First-principles data

PBEsol run on MgCd3Se3Te [P3m1, no. 156], on the lattice of MgZn3Se3Te (remark: without LO-TO splitting) finished: top zone-centre optical mode = 349 cm-1
r2SCAN run on CuCd2GaSe4 [I-4, no. 82], on the lattice of CuCd2GaS4 (remark: without LO-TO splitting) finished: top zone-centre optical mode = 302 cm-1
MACE-MPA-0 (machine-learned potential) run on W2V3 [Fmmm, no. 69], on the lattice of Ta2V3 (remark: without LO-TO splitting) finished: top zone-centre optical mode = 222 cm-1
r2SCAN run on Ga2Al4PNAs4 [Cm, no. 8], +3% shear strain between [001] and [010] (remark: without LO-TO splitting) finished: top zone-centre optical mode = 617 cm-1
rigid-ion Morse (force field) run on SrZrSi2O7 [C2] (remark: without LO-TO splitting) finished: top zone-centre optical mode = 956 cm-1
PBEsol run on LaCuAl2Ga [I4mm], +3% biaxial strain in the (001) plane (remark: without LO-TO splitting) finished: top zone-centre optical mode = 292 cm-1
PBEsol run on CaLa2VO6 [R-3, no. 148] (remark: without LO-TO splitting) finished: top zone-centre optical mode = 680 cm-1
PET-OMAD-S (machine-learned potential) run on NbCoSi [F-43m, no. 216] (remark: without LO-TO splitting) finished: top zone-centre optical mode = 334 cm-1